At the rev-vdW-DF2 on r2SCAN+rVV10 geometries level, Sc single atom + V_Se(top) in free-standing InSe monolayer (remark: not checked against measurements) shows a permeation barrier through the sheet from the upper side, relative to the adsorption site where the atom lands of 0.78 eV and a bottom-to-top penetration barrier (E_b) from the as-landed adsorbed state of 0.86 eV.
According to transition-state theory with Eckart tunneling on ωB97M-V//ωB97X-D3(BJ), the gas-phase reaction SiH(CH3)3 + CH3CH2OH → SiH(CH3)2(OCH2CH3) + CH4 (remark: this method missed its lab check on rates) has a log10(k_∞/cm³ molecule⁻¹ s⁻¹) at 100 °C of -38.4, a log10(k_∞/cm³ molecule⁻¹ s⁻¹) at 200 °C of -33.4, a log10(k_∞/cm³ molecule⁻¹ s⁻¹) at 300 °C of -30.1 and a log10(k_∞/cm³ molecule⁻¹ s⁻¹) at 400 °C of -27.8.
At the r2SCAN meta-GGA level, O at a vacancy trap on the Ta sublattice of ditantalum carbide (P-3m1) (5 Ta and 1 C around the O atom, C of the host moved out of lattice position) (remark: rough, from a coarse k-mesh) shows a relaxation volume of -1.0 Å^3.
According to ωB97M-V/SMD//B3LYP-D4, SiF3-CH2Cl(aq) (reactant, before attack at the bond written as a dash) has a Si-C WBO (bond to leaving group) of 0.79, an IAO charge on the central Si atom of 2.05 e, an IAO partial charge of the leaving carbon atom of -0.74 e, a HOMO eigenvalue of -10.982 eV and an ε_LUMO (orbital may be diffuse) of 0.778 eV.
According to HSE06 hybrid DFT, substitutional In on the Al site in ordered Ga0.875Al0.125As (F-43m) (ordered alloy, elemental reference states for all atomic chemical potentials) (remark: not checked against measurements) has an E_form (E_F at midgap) of 0.73 eV, a favoured charge state with the Fermi energy at the middle of the band gap of 0.00 e and an energy of formation for net charge 0 with the electron chemical potential at the VBM of 0.73 eV.
At the r2SCAN+rVV10 level, a shorted capacitor of polar (Pca21) HfO2 (001) between RhAl(110) electrodes (8 cation planes thick, CsCl-type RhAl strained to fit the film, abrupt single-domain model, polarization counted from cubic fluorite, polarized from bottom to top, with one O moved from the film's outermost layer into the electrode at the top interface, one per 79 Å², neutral cell, planes counted from the interface that the polarization points away from) (remark: not checked against measurements; an electrode reconstructed) shows a DOS(E_F) of cation plane 1 of 0.078 per eV per cation, a DOS(E_F) of cation plane 2 of 0.0043 per eV per cation, a DOS(E_F) of cation plane 3 of 0.00027 per eV per cation, a DOS(E_F) of cation plane 4 of 2.3e-05 per eV per cation, a DOS(E_F) of cation plane 5 of 2.9e-05 per eV per cation and a DOS(E_F) of cation plane 6 of 0.00034 per eV per cation.
According to r2SCAN-D4 on a saddle from the learned potential OrbMol-v2, the exchange reaction Ti(CH3)Cl3(g) + Al(C2H5)3(g) → Ti(C2H5)(CH3)Cl2(g) + Al(C2H5)2Cl(g) (remark: not checked against measurements; DFT didn't confirm this saddle) has an electronic energy of the transition structure in step 2 of the 2-step singlet mechanism referenced to the isolated reactants of -16.2 kJ/mol.
According to PBE0-D3(BJ) on r2SCAN+rVV10 geometries, the reaction In-O + H2 → In-H + H-O of one molecule with one In-O bond in glassy In2O3 (a single bond of length 2.11 Å selected for low TS energy, target In bound to 5 O, departing O bound to 4 In at 105°, 109° and 121° from the bond) (remark: a learned potential made the glass; reducing the cations instead may be far more favourable; the molecule falls apart with no barrier; the attacked bond doesn't fully break) has a computed HOMO–LUMO gap of the product cell at Γ of 2.92 eV.
At the r2SCAN on r2SCAN+rVV10 geometries level, an O atom (bonded to Ru, and to Ga and In of the surface) of intact adsorbed RuO4 on pristine In0.5Ga0.5As(110) (θ = 0.69 nm⁻²) (remark: the alloy is an ordered stand-in; a bond of the surface opens; less sure, as electrons probably drifted into a level that the hole pulls down) shows a Bader charge on O in the core-hole state, including the charge of the hole of -0.72 e and a Bader electron gain ΔN of the adsorbate in response to core ionization (overestimates the transferred charge) of 0.56.
At the harmonic transition-state theory on rev-vdW-DF2 level, the reaction CCO* → C2* + O* on Rh(211) precovered with 3.7 CHC per nm² (1.07 nm² cell) (remark: this method missed its lab check on clean surfaces' barriers; the barrier may be too high, as the path starts above the reactants' lowest state; the layer rearranges into a higher form than its reference, and a lower one may exist) shows a log10 of the forward rate constant in s⁻¹ at 200 °C of -15.5, a log10 of the forward rate constant in s⁻¹ at 300 °C of -10.7, a log10 of the forward rate constant in s⁻¹ at 400 °C of -7.3 and a log10 of the reverse rate constant in s⁻¹ at 300 °C, per site at unit coverages of -0.3.
According to ωB97X-D3(BJ), the protolysis reaction Co(CH2CHCH2)(CO)3(g) + CH3CH(CH3)OH(g) → Co(CH3CH(CH3)O)(CO)3(g) + CH3CHCH2(g) has a molar reaction entropy Δ_rS at T = 298 K and p = 1 bar of 44.1 J/(mol K) and a ZPE contribution to the enthalpy of reaction of -12.3 kJ/mol.
According to PBEsol ΔSCF on r2SCAN+rVV10 geometries, a surface Si atom (bonded to 4 Ni and Si, and to C of the adsorbate; 0.1 Å above the adsorbate-free surface's top heavy atom; one of 2 alike) beside intact adsorbed CpH on bare Pnma-NiSi(010) (shortest cell edge along b) (θ = 0.89 nm⁻²) (remark: its lab check passed, but had no case like this; the thin slab distorts; the surface is metastable, as it has a lower form) has a binding energy of the Si 2p3/2 photoemission line (zero at the Fermi level, calibrated using one measured line) of 99.46 eV and an E_B(Si 2p3/2) − E_B(substrate Si 2p3/2) of -0.30 eV.
At the r2SCAN ΔSCF level, an O atom (bonded to 2 Hf at 2.08 to 2.10 Å and 2 Mo at 2.15 to 2.23 Å; 2.9 Å from the defect's centre; 1.8 Å into the monoclinic HfO2(010) from the electrode's outer plane) at N on O's site (1.4 Å outside the electrode's outer plane) in a stack of monoclinic HfO2(010) between Mo(110) electrodes (remark: atoms' shifts narrowly missed their lab check; one small model of the interface; the shift's zero is unsure by a few tenths of an eV) shows an O 1s BE shift (zero at the mean line of defect-free monoclinic HfO2(010), 3–5.5 Å from the metal) of -0.26 eV.
At the r2SCAN+rVV10 level, the etch step (*Ge)2(*SiCl)SiCl + Cl(g) → (*Ge)(*SiCl)SiCl2 + *Ge• (Cl• breaking the Si-Ge back bond, from the Si side; Ge in place of two of the site's Si neighbours) on silicon (100)-(2×1) with a single chlorine on each dimer atom (cell area 1.18 nm²) (remark: its electronic state is in doubt; without the halogen atom's spin-orbit coupling) shows a zero-point energy correction to the reaction energy, from separated reactants to product of 0.03 eV.
At the LAK on r2SCAN geometries level, GaP (F-43m) with Ge on 3.12% of the P sites (7.7×10²⁰ cm⁻³) (periodic array of neutral dopants, at the undoped r2SCAN lattice, no spin-orbit coupling) (remark: the same calculation in HSE06 missed its lab check; the mass is rough, as the band is strongly mixed) shows a m*_h,opt of 0.496 m₀ and an unscreened free-carrier plasma energy of 1.46 eV.
At the r2SCAN ΔSCF on r2SCAN+rVV10 geometries level, a C atom (bonded to 3 H and N, and to Hf of the surface) of intact adsorbed ZrCp(NMe2)3 on clean m-HfO2(-111) (θ = 0.76 nm⁻²) (remark: not checked against measurements) shows a carbon 1s binding energy minus that of carbon bonded to 3 hydrogen atoms and one nitrogen atom in gaseous ZrCp(NMe2)3 of 0.14 eV, an initial-state part of the C 1s shift (relative to C bonded to 3 H and N in gaseous ZrCp(NMe2)3) of 1.54 eV and a ΔBE_fs of C 1s referenced to C bonded to 3 H and N in gaseous ZrCp(NMe2)3 of -1.40 eV.
At the r2SCAN-D4//ωB97X-D3(BJ) level, the exchange reaction SiH(CH3)3(g) + SiCl(CH3)3(g) → SiHCl(CH3)2(g) + Si(CH3)4(g) (remark: not checked against measurements) shows an enthalpy of reaction at 298 K of 6.4 kJ/mol.
According to LAK on r2SCAN geometries, an O atom (bonded to 2 In, 1 Ga and 1 Zn; 3.69 Å from the defect) at interstitial H (charge -1; as a hydroxyl; nearest metals Zn at 2.6 Å, In at 2.6 Å, In at 2.9 Å, In at 2.9 Å and In at 3.0 Å) in amorphous In-Ga-Zn oxide (In:Ga:Zn = 2:1:2) (remark: such values missed their lab check; a learned potential made the glass; it may ionize in a larger cell; metals trap two of the electrons, and in HSE06 such forms are almost never as stable as charge +1) has a nuclear quadrupole coupling constant C_Q of ¹⁷O of 1.21 MHz.
According to ωB97M-V//ωB97X-D3(BJ), gaseous Te(NEtMe)2 (name: bis(ethylmethylamido)tellurium) (remark: the ion is at best metastable) has a ΔE_relax (cation, neutral geometry → cation geometry) of -0.84 eV.
According to HSE06 on r2SCAN geometries, an In atom (bonded to 5 O at 2.07 to 2.30 Å) in amorphous In-Ga-Zn oxide (In:Ga:Zn = 3:2:1) (defect-free, quenched sample 6) (remark: such values missed their lab check, which had only other elements; a learned potential made the glass) has a C_Q(¹¹⁵In) of 247 MHz.
According to PBE0-D4//rev-vdW-DF2, the sublimation Hf2(thd)2(OiPr)6(s) → Hf2(thd)2(OiPr)6(g) (molecular crystal, space group P-1, 1 formula unit per primitive cell, an ordered model of a disordered crystal) (remark: the same calculation in rev-vdW-DF2 missed its lab check on differences between like compounds) has a sublimation energy at 0 K without ZPE of 155.4 kJ/mol, a heat of sublimation at 298 K of 153.7 kJ/mol and a D4 London dispersion contribution to the sublimation energy (no vibrations) of 190.5 kJ/mol.
According to r2SCAN meta-GGA, C on O's site with added H near the interface of amorphous Al2O3 on amorphous InGaZn4O7 (0.3 Å into the amorphous Al2O3 from interface 1) (remark: one site in one model; includes a wider rearrangement of the stack; its depth differs with its charge; the passivant doesn't stay bonded at the defect; a nearby site is lower; a lower state of another sort isn't counted; an unsure charge correction; not checked against measurements) has a H binding energy relative to interstitial H 6.9 Å into a-InGaZn4O7, positive if bound, E_F at the VBM of a-InGaZn4O7 of -0.38 eV and an E_B, positive when bound, relative to interstitial H 6.9 Å deep in amorphous InGaZn4O7, E_F at the centre of the amorphous InGaZn4O7 gap of -0.38 eV.
At the LAK on r2SCAN geometries level, an In atom (neighbours O at 2.08, 2.12 and 2.14 Å; nearest metal Zn at 3.08 Å; 2.92 Å from the defect) with the most spin in its sphere at an O vacancy holding one H (charge 0; as H on metal; the missing O was bonded to 2 Ga and 1 Zn; nearest metals Ga at 1.8 Å, Ga at 1.8 Å, In at 3.0 Å, Zn at 3.1 Å and Zn at 4.0 Å) in low-density a-InGaZnO4 (ρ = 5.24 g/cm³) (remark: not checked against measurements; a learned potential made the glass; the isotropic part lacks core polarization; this form is never the stable one in HSE06) shows a ¹¹⁵In Fermi contact hyperfine coupling of 7396 MHz, a ¹¹⁵In A-tensor principal value (smallest by absolute value) of 7288 MHz, a principal hyperfine parameter A_ii of ¹¹⁵In (second largest in magnitude) of 7292 MHz and a ¹¹⁵In hyperfine coupling tensor principal component (largest in magnitude) of 7609 MHz.
According to optB88-vdW//rev-vdW-DF2, Al(iPr-amd)I adsorbed on Al/Cu-terminated θ-CuAl2(101) (iPr-amd: N,N'-diisopropylacetamidinate) (remark: the same calculation in rev-vdW-DF2 missed its lab check) has a formation energy with Al(s), CH4(g), NH3(g), HI(g) and H2(g) as reference species of 2.82 eV.